Simulation summary

When Cu2TaO3 (#3) is calculated with DFT (r2SCAN), the V/N is 13 A^3/atom.
We ran DFT (r2SCAN) on ordered ZrSb0.5P0.5 (#194) and found that its ΔEf is -1.3 eV/atom.
When CoMo6Te6 (C2/m) is calculated with r2SCAN+rVV10, the ΔEf is -0.2 eV/atom.
We ran DFT (r2SCAN) on NaAl(CO3)(OH)2 (Imma) and found that its total magnetic moment per atom is 0.0 μB per atom.